Simulation summary

| Crystal | Space group | Case | Theory | Remark | Result |
|---|---|---|---|---|---|
| Zn2SnSiAs4 | #121 | Si_i× center, cell size N_atoms = 32 | TASK | doubtful | total spin magnetic moment of the cell 0.143 μ_B; largest on-site spin moment 0.009 μ_B |
| GaAl2BAs4 | Pmm2 | neutral As-on-Al antisite, 64-atom cell | LDA | - | total spin magnetic moment of the cell 0.000 μ_B; largest on-site spin moment 0.000 μ_B |
| zinc-blende ZnS | - | Ir_Zn center, sublattice concentration 1/16 | vdW-DF | - | total spin magnetic moment of the cell 3 μ_B; largest on-site spin moment 1.775 μ_B |
| Cs2HfF4Cl2 | #12 | V_Cl× center, cell size N_atoms = 36 | r2SCAN+D3(BJ)-ATM | - | total spin magnetic moment of the cell 1 μ_B |
| scheelite-type yttrium vanadate | - | Pd_V center, sublattice concentration 1/8 | r2SCAN+rVV10 | - | total spin magnetic moment of the cell 1 μ_B; largest on-site spin moment 0.309 μ_B |
| Cu2SnCl6 | R3 | Cd substituting for Cu (site 2 of 2), 1 in 8 | LDA | doubtful: the moment doesn't fit the electron count, so bands are partly filled on this k-mesh | total spin magnetic moment of the cell 0.751 μ_B; largest on-site spin moment 0.123 μ_B |
| Ca2Ga2O5 | Ima2 | Mn substituting for Ca, 1 in 8 | r2SCAN+rVV10 | - | total spin magnetic moment of the cell 5 μ_B; largest on-site spin moment 4.358 μ_B |
| FeGe5N6O3 | #1 | middle dopant–dopant configuration | r2SCAN | - | total spin magnetic moment of the cell 8 μ_B; largest on-site spin moment 3.140 μ_B; energy of the pair relative to the two isolated defects -0.029 eV |
| Ga4NPAs2 | #115 | N_i× center, cell size N_atoms = 32 | r2SCAN | - | total spin magnetic moment of the cell 1 μ_B; largest on-site spin moment 0.234 μ_B |
| GeBi4Te7 | #164 | Nb_Bi center (site 2 of 2), sublattice concentration 1/12 | PBEsol | - | total spin magnetic moment of the cell 2 μ_B; largest on-site spin moment 1.978 μ_B |
| RbNiC2N2Br | #139 | V_Ni× center (next to 4 N), cell size N_atoms = 28 | PBEsol | doubtful: the moment doesn't fit the electron count, so bands are partly filled on this k-mesh | total spin magnetic moment of the cell 1 μ_B; largest on-site spin moment 0.400 μ_B |
| In7AlN8 | #156 | V_In× center (site 3 of 7), cell size N_atoms = 48 | MS-PBEl | - | total spin magnetic moment of the cell 3.099 μ_B; largest on-site spin moment 0.564 μ_B |
| Bi2O2Se | I4/mmm | Ru substituting for Bi, 3.85% Ru | PBEsol | - | total spin magnetic moment of the cell 5 μ_B; largest on-site spin moment 2.996 μ_B |
| SiN2 | Pa-3 | As substituting for Si, 1 in 8 | PBEsol | doubtful: the moment doesn't fit the electron count, so bands are partly filled on this k-mesh | total spin magnetic moment of the cell 0.753 μ_B; largest on-site spin moment 0.155 μ_B |
| ThOHCl | R-3m | neutral Cl vacancy, 32-atom cell | optPBE-vdW | - | total spin magnetic moment of the cell 0.999 μ_B; largest on-site spin moment 0.112 μ_B |
| CePdGa6 | #123 | Ge_Ga center (next to 5 Ga), sublattice concentration 1/24 | PBEsol | doubtful: the cells may be in different spin or electronic states, so their differences needn't come from the stated change | total spin magnetic moment of the cell 1.758 μ_B |
| potassium indium double tungstate | #164 | H_i× center, cell size N_atoms = 36 | MS-PBEl | - | total spin magnetic moment of the cell 1 μ_B |
| Ra2YOsO6 | #225 | S_O center, sublattice concentration 1/18 | r2SCAN+D3(BJ) | not the ground state | total spin magnetic moment of the cell 9 μ_B; largest on-site spin moment 1.611 μ_B |
| In2AlPAs2 | P1 | Si substituting for Al (next to 4 As), 1 in 4 | PBEsol+D3(BJ) | doubtful | total spin magnetic moment of the cell 0.001 μ_B; largest on-site spin moment 0.000 μ_B |
| HfNAt | - | O substituting for N in a sheet, 1 in 8 | r2SCAN+D3(BJ) | doubtful | total spin magnetic moment of the cell 0.333 μ_B; largest on-site spin moment 0.022 μ_B |
| AgAlSe2O8 | #12 | Zn_Al center, sublattice concentration 1/4 | PBEsol | doubtful | total spin magnetic moment of the cell 0.183 μ_B; largest on-site spin moment 0.162 μ_B |
| La2ZnVO6 | R-3 | neutral V-on-La antisite, 30-atom cell | N12 | - | total spin magnetic moment of the cell 5.003 μ_B; largest on-site spin moment 1.844 μ_B |
| FeBi2F8 | C2/m | neutral F vacancy (2-fold site), 33-atom cell | r2SCAN | - | total spin magnetic moment of the cell 13 μ_B; largest on-site spin moment 3.747 μ_B |
| BaBi2F12 | #2 | V_F× center (site 3 of 6), cell size N_atoms = 30 | rVV10 | - | total spin magnetic moment of the cell 1 μ_B; largest on-site spin moment 0.245 μ_B |
| barium metatitanate | #11 | Cs_Ba center, sublattice concentration 1/6 | PBEsol | - | total spin magnetic moment of the cell 1 μ_B; largest on-site spin moment 0.340 μ_B |
| GaAl5P6 | #146 | V_Al× center (site 2 of 3), cell size N_atoms = 48 | PBEsol+SOC | doubtful: the moment doesn't fit the electron count, so bands are partly filled on this k-mesh | total spin magnetic moment of the cell 2.651 μ_B; largest on-site spin moment 0.223 μ_B; highest atom-resolved orbital moment mL in absolute value 0.001 μ_B |
| MnZnFe4O8 | #216 | Cd_Fe center, sublattice concentration 1/8 | HSE06 | - | total spin magnetic moment of the cell 44 μ_B; largest on-site spin moment 4.289 μ_B |
| Mg3Cd3Zn2Se8 | #81 | Sb_Cd center (site 2 of 2), sublattice concentration 1/6 | r2SCAN | doubtful: the moment doesn't fit the electron count, so bands are partly filled on this k-mesh | total spin magnetic moment of the cell 0.704 μ_B; largest on-site spin moment 0.259 μ_B |
| KAgCdSe2 | #2 | Bi_Se center, sublattice concentration 1/12 | LDA | - | total spin magnetic moment of the cell 1 μ_B; largest on-site spin moment 0.430 μ_B |
| cubic potassium metatantalate | - | Ga_Ta center, sublattice concentration 1/8 | PBEsol | doubtful: the moment doesn't fit the electron count, so bands are partly filled on this k-mesh | total spin magnetic moment of the cell 1.333 μ_B; largest on-site spin moment 0.095 μ_B |
| Cs2LiCrI6 | #164 | Te_I center, sublattice concentration 1/18 | PBEsol | - | total spin magnetic moment of the cell 8 μ_B; largest on-site spin moment 3.021 μ_B |
| Ca3Co2O6 | R-3c | Ir substituting for Co (site 1 of 2), 1 in 8 | r2SCAN | - | total spin magnetic moment of the cell 12 μ_B; largest on-site spin moment 2.871 μ_B |